Computed values

At the DFT-PBEsol level, InAlGaAs₃ (space group C222₁) shows a lattice constant a of 5.796 Å, a lattice constant b of 17.46 Å, a lattice constant c of 5.798 Å, a density of 4.939 g/cm³, a mean distance to the nearest neighbour of 2.489 Å and a shortest distance between two atoms of 2.464 Å.

At the PET-OMat-S+D3(BJ) (machine-learned potential) level, the point defect Ga_In× in InGaS₂ (space group P6̄m2) (32-atom simulation cell, with respect to the elemental phases) shows a formation energy of -0.27 eV.

At the DFT-PBEsol level, the (11-20) surface of NiCuAl (space group P3m1) (6.6 Å film) shows a mean distance to the nearest neighbour of 2.392 Å, a distance between the film's outermost nuclei of 5.738 Å and a shortest distance between two atoms of 2.311 Å.

At the PBE+D3(BJ) level, a 2D sheet of LaYGeI₂ (space group R3m) (3-layer slab) (remark: doubtful) shows an electron affinity of 4.78 eV.

At the DFT-r2SCAN level, Cl substituting for N (site 2 of 4) in W6MoN7 (space group P-6m2) (4.76% Cl) shows a density of states within about 0.4 eV of the Fermi level of 0.483 states/eV per atom.

According to r²SCAN+rVV10, the point defect Mg_Pb in Ti₃Pb (space group P6₃/mmc) (16.7% Mg doping, +1.2% biaxial strain in the (0001) plane) has a density of states within about 0.4 eV of the Fermi level of 1.121 states/eV per atom.

At the PET-OMat-S (machine-learned potential) level, the point defect Co_Fe in LaFeSi (space group P4/nmm) (1/8 substitution) shows a substitution energy of -0.33 eV.

At the DFT-r2SCAN level, a B₂NP(112̄0) slab (space group R3m) (slab thickness = 8.7 Å) (remark: doubtful: it includes the strain energy of another functional's geometry) shows a surface energy of 0.45 J/m2.

According to DFT-PBEsol, Co2PdNi (space group Pmmm) has a volume of 11.6 Å³/atom.

At the r²SCAN+D3(BJ) level, a 2D sheet of WMoSSe₃ (space group Pmn2₁) (4-layer slab) shows a mean electron effective mass of 0.45 m_e.

Experiment gives bulk TiO2 (rutile, P42/mnm) a band gap of 3.0 eV (bulk). At the PBE+U level, a rutile TiO₂(110) slab (slab thickness = 6.5 Å) shows a computed band gap of 2.78 eV.

At the PBE+D4 level, the point defect Liᵢ× in frankdicksonite (BaF₂) (supercell size: 24 atoms) shows a net spin moment of the cell of 1 μB and a largest spin moment on one atom of 0.318 μB.

Measurements on the (001) surface of Ni (Fm-3m) find a work function of 5.22 eV ((001) face). According to DFT-PBE, a fcc Ni(001) slab (slab thickness = 6.9 Å) has a work function of 4.91 eV.

According to DFT-PBEsol, a CdHgSTe(112̄0) slab (space group R3m) (slab thickness = 4.4 Å) has an electron affinity of 3.88 eV.

At the DFT-r2SCAN level, the point defect F_O (next to 2 Hf and 1 Nb) in TiHf₂NbO₈ (space group C2/m) (3.12% F substitution) (remark: doubtful) shows a density of states within about 0.4 eV of the Fermi level of 0.388 states/eV per atom.

According to DFT-PBE, the point defect As_C in CSi₃ (space group P4̄m2) (25% As substitution) has a density of states within about 0.4 eV of the Fermi level of 0.159 states/eV per atom.